DFT results

α-cristobalite SiO₂(101) slab terminated by 4.9 single Si–OH groups per nm² of surface, etch step (*NH)SiF2(CH3) + H2O(g) → *NH2 + SiF2(CH3)(OH)(g) (H2O breaking the last Si-N back bond), computational cell spanning 1.63 nm² in the surface plane
functional: r2SCAN+rVV10
remark: charges from the smooth valence density
atoms-in-molecules charge on the reacting nitrogen atom in the transition structure: -1.89 e
atoms-in-molecules charge on the reacting silicon atom in the transition structure: 3.11 e
atoms-in-molecules charge on the reacting oxygen atom in the transition structure: -1.35 e
atoms-in-molecules charge on the reacting hydrogen atom in the transition structure: 0.58 e

otherwise H-covered diamond(110), reaction H(g) + NH2* → NH* + H2(g) (abstraction by a radical) at a surface C atom, a neighbouring C bears H, 1.07 nm² cell
functional: r2SCAN+rVV10
Bader atomic charge Q(N) of the reacting atom in the transition-state structure: -0.90 e

β-Si₃N₄(0001) terminated with 6.0 NH₂ and 6.0 NH groups per nm², reaction N-H* + SiH2Me2 → N-SiHMe2* + H2 (first ligand exchange), calculated in a cell of 1.50 square nanometers
functional: r2SCAN+rVV10
remark: charges from the smooth valence density
effective Bader charge at the TS geometry of the N atom taking part in the reaction: -1.90 e
effective Bader charge at the TS geometry of the Si atom taking part in the reaction: 2.76 e

clean InN(000-1)-2×2 with In adatoms, reaction Al(CH3)3(g) → Al(CH3)2* + CH3* (dissociative adsorption; Al(CH3)2 goes to the N rest atom and CH3 to the In adatom) at an adatom and the nearest rest atom (bare In and bare N), 1.30 nm² cell
functional: r2SCAN+rVV10
Bader atomic charge Q(N) of the reacting atom in the transition-state structure: -1.79 e
Bader atomic charge Q(In) of the reacting atom in the transition-state structure: 1.38 e
Bader atomic charge Q(Al) of the reacting atom in the transition-state structure: 2.41 e
Bader atomic charge Q(C) of the reacting atom in the transition-state structure: -0.72 e